Within RPBE, the (01-12) surface of Pb4SeS3 (R-3m) is found to have an E_ad of O using RPBE of 1.83 eV, a RPBE-calculated adsorption energy E_ads for CO of -0.03 eV and a RPBE adsorption energy difference ΔE_O − ΔE_CO of 1.87 eV.
Within RPBE, the (210) PtBaAs surface (P213, No. 198) is found to have an E_ad of O using RPBE of -0.24 eV, a RPBE-calculated adsorption energy E_ads for CO of -0.87 eV and a RPBE adsorption energy difference ΔE_O − ΔE_CO of 0.64 eV.
Within RPBE, the (110) CoFe7 surface (Im-3m, No. 229) is found to have an E_ad of O using RPBE of -0.67 eV, an E_ad of C using RPBE of 1.26 eV and a difference in energy of adsorption (C minus O) at the GGA-RPBE level of 1.93 eV.
The (112) surface of HoZrPt6 (P4/mmm) was studied in RPBE, where its E_ad of O using RPBE equals 0.10 eV, its RPBE-calculated adsorption energy E_ads for OH equals -0.59 eV and its RPBE adsorption energy difference ΔE_O − ΔE_OH equals 0.69 eV.
The (11-21) surface of Ni3N (P6322) was studied in RPBE, where its E_ad of O using RPBE equals 0.06 eV, its RPBE-calculated adsorption energy E_ads for CO equals -1.81 eV and its RPBE adsorption energy difference ΔE_O − ΔE_CO equals 1.87 eV.
Within RPBE, the (001) surface of TlPb4Se5 (I4/mmm) (remark: relaxed again to a volume 9% larger than its try's) is found to have an E_ad of O using RPBE of 2.06 eV, a RPBE-calculated adsorption energy E_ads for CO of -0.02 eV and a RPBE adsorption energy difference ΔE_O − ΔE_CO of 2.09 eV.
Within RPBE, the (01-18) surface of Zr3NbC2N2 (R-3m) is found to have an E_ad of O using RPBE of -0.653 eV.
the (211) CoFeZr surface (Imma, No. 74) (slab: large) was studied in RPBE, where its E_ad of O using RPBE equals -2.581 eV.
The (11-20) surface of Y2Mn5Co12 (R-3m) (slab: large) was studied in RPBE, where its E_ad of O using RPBE equals -1.714 eV.
the (10-10) GaNb4GeC2 surface (P-6m2, No. 187) was studied in RPBE, where its E_ad of O using RPBE equals -1.199 eV.
the (114) Ni2CeSi3 surface (I4/mmm, No. 139) was studied in RPBE, where its E_ad of O using RPBE equals -0.99 eV, its E_ad of C using RPBE equals 2.12 eV and its difference in energy of adsorption (C minus O) at the GGA-RPBE level equals 3.11 eV.
the (001) Pd2Ta3 surface (I4/mmm, No. 139) was studied in RPBE, where its E_ad of O using RPBE equals -0.12 eV.
the (011) orthorhombic Fe3B surface was studied in RPBE, where its E_ad of O using RPBE equals -0.57 eV, its E_ad of C using RPBE equals 1.47 eV and its difference in energy of adsorption (C minus O) at the GGA-RPBE level equals 2.037 eV.
the (001) Pd2MgCa2 surface (Immm, No. 71) was studied in RPBE, where its E_ad of O using RPBE equals -0.92 eV, its RPBE-calculated adsorption energy E_ads for CO equals -0.62 eV and its RPBE adsorption energy difference ΔE_O − ΔE_CO equals -0.306 eV.
the (101) AlFe surface (P4/mmm, No. 123) was studied in RPBE, where its E_ad of O using RPBE equals -0.729 eV.
Within RPBE, the (10-1) GaSm2Ge surface (P21/m, No. 11) is found to have an E_ad of O using RPBE of -1.22 eV, a RPBE-calculated adsorption energy E_ads for CO of -0.85 eV and a RPBE adsorption energy difference ΔE_O − ΔE_CO of -0.37 eV.
TiTa6W5 (Immm) was studied in RPBE, where its E_ad of O using RPBE equals -2.74 eV and its RPBE adsorption energy difference ΔE_O − ΔE_CO equals -0.13 eV.
the (001) AlCo6Ti5 surface (Immm, No. 71) (slab: large) was studied in RPBE, where its E_ad of O using RPBE equals -2.263 eV.
Within RPBE, the (301) surface of TaNb8 (I4/mmm) (slab: large) is found to have an E_ad of O using RPBE of -2.14 eV.
Within RPBE, the (0001) surface of Y5Ge3 (P63/mcm) is found to have an E_ad of O using RPBE of -3.21 eV.
The (201) surface of TaFePd6 (P4/mmm) was studied in RPBE, where its E_ad of O using RPBE equals -0.89 eV, its RPBE-calculated adsorption energy E_ads for CO equals -1.03 eV and its RPBE adsorption energy difference ΔE_O − ΔE_CO equals 0.134 eV.
the (0001) NiTe surface (R-3m, No. 166) was studied in RPBE, where its E_ad of O using RPBE equals 2.395 eV, its RPBE-calculated adsorption energy E_ads for OOH equals 4.41 eV and its RPBE adsorption energy difference ΔE_O − ΔE_OOH equals -2.02 eV.
the (310) GaCo4Fe surface (C2/m, No. 12) was studied in RPBE, where its E_ad of O using RPBE equals -0.034 eV.
Within RPBE, the (111) CuPt2Tm surface (P4/mmm, No. 123) is found to have an E_ad of O using RPBE of 0.66 eV, a RPBE-calculated adsorption energy E_ads for CO of -1.22 eV and a RPBE adsorption energy difference ΔE_O − ΔE_CO of 1.881 eV.